First-principles data

With CHGNet 0.3.0 (machine-learned potential), we obtain for Li8CoO6 [P63cm] (+2% uniaxial strain along [0001]) an energy relative to the unstrained cell of 0.872 meV/atom and a uniaxial stress, positive in tension of 1.421 GPa.

Calculations on LaCuK2Cl6 [Fm-3m] (at a pressure of 2 GPa) with PET-MAD-S 1.6 (machine-learned potential) yield a volume of 27.4 Å³/atom.

With r2SCAN meta-GGA, we obtain for luberoite (Pt5Se4) a density of states within about 0.4 eV of the Fermi level of 0.308 states/eV per atom.

Calculations on TiRu [Pm-3m] (keeping the RuAl lattice) with DFT (PBEsol) (remark: without LO-TO splitting) yield a highest zone-center phonon frequency of 267 cm-1.

Calculations on ordered Mg2Sn0.5Si0.5O4 [F-43m] (under biaxial strain of -1.5% in the (001) plane) with DFT (PBE) (remark: without LO-TO splitting) yield a highest zone-center phonon frequency of 772 cm-1.

With DFT (PBEsol), we obtain for PdZrSi2 [Pmn21] (uniaxial strain ∥ [001]: +1%) a volume of 15.5 Å³/atom.

Calculations on BaPSe3 [P21/c] (on the lattice of BaPS3) with DFT (PBE) (remark: doubtful) yield a mean electron effective mass of 0.62 m_e.

Calculations on In4SbBi3 [Pmma] (+2.25% shear strain between [100] and [001]) with PET-OMat-S (machine-learned potential) yield an energy relative to the unstrained cell of 0.942 meV/atom and a shear stress of 0.419 GPa.

Calculations on TaNbCo6 [P-6m2] with rSCAN yield a density of states within about 0.2 eV of the Fermi level of 0.862 states/eV per atom.

With DFT (PBEsol), we obtain for HfSi5N8 [I-4] (remark: without LO-TO splitting) a highest zone-center phonon frequency of 957 cm-1.

Calculations on TiZr2GeO8 [Cm] (at a pressure of 20 GPa) with DFT (PBEsol) yield a volume of 11.7 Å³/atom.

In the lab, HfSiO4 (hafnon, zircon type, I41/amd) shows a density of 7 g/cm³. With DFT (PBEsol), we obtain for HfSiO4 [F-43m] a density of 3.240 g/cm³, a mean distance to the nearest neighbour of 1.677 Å, a lattice constant a of 8.216 Å and a mean distance from the Hf site to its 4 nearest neighbours of 1.931 Å.

In the lab, MoN (phase not stated) shows a formation enthalpy of -70 kJ/mol, or -0.363 eV/atom. Calculations on MoN [P-62m] with SevenNet-0 (machine-learned potential) yield a formation energy of -0.21 eV/atom.

Calculations on NiSi [P63/mmc] with RPBE yield a density of states within about 0.2 eV of the Fermi level of 0.451 states/eV per atom and a mean Fermi velocity of 7.057 10⁵ m/s.

Calculations on Fe2CuSr3O6 [P4/mmm] with MACE-MPA-0 (machine-learned potential) yield a shear modulus (Hill average) of 53.67 GPa, a Young's modulus (Hill average) of 135.0 GPa, an elastic constant C11 of 200.2 GPa, an elastic constant C12 of 103.4 GPa, an elastic constant C13 of 31.47 GPa and an elastic constant C33 of 140.3 GPa.

With HSE06@PBE, we obtain for ordered Ga0.5Al0.5Sb [Cm] (uniaxial strain ∥ [100]: +3.6%, transverse dimensions constant) a computed smallest direct gap of 0.966 eV.